Simulation summary

| Crystal | Space group | System | Theory | Remark | Result |
|---|---|---|---|---|---|
| Ag<sub>3</sub>InAl<sub>2</sub>Se<sub>6</sub> | I-42d | - | DFT-PBEsol | - | hole conductivity effective mass (directional harmonic mean) 0.237 m_0; total energy with respect to the I-4-ordered phase 0.896 meV/atom |
| La<sub>3</sub>AsOS<sub>2</sub> | C2/m | - | DFT-PBEsol | doubtful: the gap is so narrow that the bands may be inverted | electron band mass 0.61 m_0 |
| WSSe | R3m | - | GFN1-xTB (tight binding) | doubtful: it relaxed to a cell whose proportions differ from the given one's by over 8% | atomic volume 17.7 Å³ per atom |
| ordered Ta<sub>0.25</sub>Nb<sub>0.75</sub>Ni<sub>2</sub> | P3m1 | +0.5% biaxial strain parallel to (10-10) | DFT-r2SCAN | - | density of states within about 0.4 eV of the Fermi energy 1.285 states/eV per atom; energy relative to the unstrained structure 0.676 meV/atom; mean in-plane stress (negative in compression) 1.913 GPa |